Calculated properties

| Crystal | Case | Theory | Remark | Result |
|---|---|---|---|---|
| water attack on GeH(SiH3)2–H (molecular model of SiGe) with Ge–H bond scission in the aqueous phase | 3 further explicit waters, in pure water, direct path with no adduct | r2SCAN-D4/SMD//B3LYP-D4 | this method missed its lab check; the change with temperature is unreliable; ωB97M-V's barriers for Ge and SiGe are far above those from measured etch rates | log₁₀(k_TST/s⁻¹) per bond (pure H₂O, 80 °C) -13.3; log₁₀(k_TST/s⁻¹) per bond (pure H₂O, 160 °C) -10.1 |
| Si-N bond breaking in silicon nitride (modeled by the cluster Si(NH2)2(OH)-NHSiH3) by H2O with assistance from F⁻ in aqueous solution | 3 further explicit waters, etchant at 1 mol/L, associative path | PBE0-D3(BJ)/SMD//B3LYP-D4 | this method missed its lab check; the change with temperature is unreliable; ωB97M-V's Si-N barriers are far below those from measured etch rates | lg(k/s⁻¹) per bond from Eyring theory at 80 °C and c(etchant) = 1 mol/L -0.2 |
| the aqueous cleavage of the Si-N bond of SiF3-NH2 (a cluster model of silicon nitride) by H3PO4 | 3 further explicit waters, etchant at 1 mol/L, associative path | PBE0-D3(BJ)/SMD//B3LYP-D4 | this method missed its lab check; the change with temperature is unreliable; another path, with a much lower barrier, may be taken instead; ωB97M-V's Si-N barriers are far below those from measured etch rates | lg(k/s⁻¹) per bond from Eyring theory at 80 °C and c(etchant) = 1 mol/L 2.9; lg(k/s⁻¹) per bond from Eyring theory at 160 °C and c(etchant) = 1 mol/L 4.8 |
| aqueous cleavage of the Si-Si bond of SiH3-SiH3 (a cluster model of silicon) by HF with HCl | 3 further explicit waters, etchant at 1 mol/L, its parts already together, direct path with no adduct | DLPNO-CCSD(T)/CBS//B3LYP-D4 plus ωB97M-V/SMD solvation | this method missed its lab check; the change with temperature is unreliable | log10 of the reaction rate per bond in 1/s from the Eyring equation at 80 °C with the preassociated etchant complex at 1 M -5.7 |
| HCl attack on a Si(OH)3-OSiH3 cluster representing SiO2 with Si–O bond rupture in aqueous medium | 3 further explicit waters, etchant at 1 mol/L, its parts already together, associative path | LC-ωPBE-D3(BJ)/SMD//B3LYP-D4 | this method missed its lab check; the change with temperature is unreliable | log10 of the reaction rate per bond in 1/s from the Eyring equation at 80 °C with the preassociated etchant complex at 1 M -1.7 |
| HF attack on a Ge(OH)3-OGe(OH)3 cluster representing GeO2 with Ge–O bond rupture in aqueous medium | 3 further explicit waters, etchant at 1 mol/L, associative path | r2SCAN-D4/SMD//B3LYP-D4 | this method missed its lab check; the change with temperature is unreliable | lg(k/s⁻¹) per bond from Eyring theory at 80 °C and c(etchant) = 1 mol/L 7.8 |
| Si–N bond cleavage by HF2⁻ at Si(NH2)2-NH in the Si(NH2)2NH(SiH2NH) ring (silicon nitride cluster model) in aqueous solution | 3 further explicit waters, etchant at 1 mol/L, associative path | ωB97M-V/C-PCM//B3LYP-D4 | this method missed its lab check; the change with temperature is unreliable; ωB97M-V's Si-N barriers are far below those from measured etch rates | lg(k/s⁻¹) per bond from Eyring theory at 80 °C and c(etchant) = 1 mol/L 3.6 |
| cleavage of the Si-N bond in Si(NH2)2F-NHSiH3 (Si3N4 cluster model) by aqueous F⁻ in the presence of NH4⁺ | 3 further explicit waters, etchant at 1 mol/L, its parts already together, associative path | LC-ωPBE-D3(BJ)/SMD//B3LYP-D4 | this method missed its lab check; the change with temperature is unreliable; probably overstates the barrier, as another protonated group would leave first; ωB97M-V's Si-N barriers are far below those from measured etch rates | log10 of the reaction rate per bond in 1/s from the Eyring equation at 80 °C with the preassociated etchant complex at 1 M 6.2 |
| reaction of the ZrO2 model cluster Zr(OH)3-OZr(OH)3 with HF2⁻ and NH4⁺ in water that breaks the Zr–O bond | 3 further explicit waters, etchant at 1 mol/L, its parts already together, a path on which the metal first binds the new group | ωB97M-V/C-PCM//B3LYP-D4 | this method missed its lab check; the change with temperature is unreliable; rough, as its top isn't a saddle; the metal has fewer neighbors than in many solids, so may react far more easily than its film; the metal may hold too few waters; ωB97M-V's barriers on metals are below measured ones; forms with a further bridge, which can be much lower, were left out | log10 of the reaction rate per bond in 1/s from the Eyring equation at 80 °C with the preassociated etchant complex at 1 M 2.4 |
| aqueous Si-Si cleavage reaction between HCl and the SiH2(SiH3)-SiH3 cluster model of silicon | 3 further explicit waters, etchant at 1 mol/L, its parts already together, direct path with no adduct | r2SCAN-D4/SMD//B3LYP-D4 | this method missed its lab check; the change with temperature is unreliable | log10 of the reaction rate per bond in 1/s from the Eyring equation at 80 °C with the preassociated etchant complex at 1 M -7.8 |
| silicon–oxygen bond rupture by HF together with a second HF in water for the Si(CH3)3–OSiH3 cluster representing a low-k organosilicate | 3 further explicit waters, etchant at 1 mol/L, its parts already together, direct path with no adduct | LC-ωPBE-D3(BJ)/SMD//B3LYP-D4 | this method missed its lab check; the change with temperature is unreliable | log10 of the reaction rate per bond in 1/s from the Eyring equation at 80 °C with the preassociated etchant complex at 1 M -2.3 |
| the aqueous cleavage of the Si-O bond of Si(OH)2-O in the ring Si(OH)2O(SiH2O)2 (a cluster model of strained SiO2) by HF with H3O⁺ | 3 further explicit waters, etchant at 1 mol/L, its parts already together, associative path | r2SCAN-D4/SMD//B3LYP-D4 | this method missed its lab check; the change with temperature is unreliable | log10 of the reaction rate per bond in 1/s from the Eyring equation at 80 °C with the preassociated etchant complex at 1 M 2.2 |